formula; space group; system; functional; remark; result; experiment
Rh; Fm-3m; cleavage through a sheet of Ta on Rh sites in the (111) plane, 4.0 Ta per nm² or 1 per 4 primitive cells of the plane, neutral cell, cut between atomic planes 2.19 Å apart, with Ta on the relaxed surface after cleaving; DFT (r2SCAN); r2SCAN probably overstates the clean faces' magnetism; work function (of the face with Ta) 5.1 eV; -
Cu; Fm-3m; cleavage through a sheet of Ir on Cu sites in the (100) plane, 3.92 Ir per nm² or 1 per 4 primitive cells of the plane, neutral cell, cut between atomic planes 1.79 Å apart, with Ir on the relaxed surface after cleaving; DFT (r2SCAN); -; work function (of the face with Ir) 5.0 eV; -
(100)-oriented Ni3 Si1 surface; Pm-3m; L12 structure, 17.3 Å slab, relaxed in the 1×1 cell, cut between atomic planes 1.73 Å apart, with Ni and Si outermost on one side and Ni on the other; DFT (r2SCAN); r2SCAN probably overstates the clean faces' magnetism; "work function (on the side cut with Ni and Si outermost) 4.4 eV; work function (on the side cut with Ni outermost) 4.9 eV"; -
ZrSi2; Cmcm; (100) surface, C49 structure, axes c < a < b, 16.6 Å slab, relaxed in the 1×1 cell, a cut that shares one atomic plane's atoms between the two sides, with 1 Zr and 1 Si per cell outermost on one side and 1 Zr and 3 Si per cell on the other; DFT (r2SCAN); r2SCAN probably overstates the clean faces' magnetism; "work function (on the side cut with 1 Zr and 1 Si per cell outermost) 4.5 eV; work function (on the side cut with 1 Zr and 3 Si per cell outermost) 4.7 eV"; -
(10-11)-oriented Co surface; P63/mmc; unreconstructed, terrace ending in a close pair of planes; LDA on rescaled PBEsol geometries; not checked against measurements; work function 5.2 eV; Co (phase not stated): work function 5 eV (clean surface in vacuum)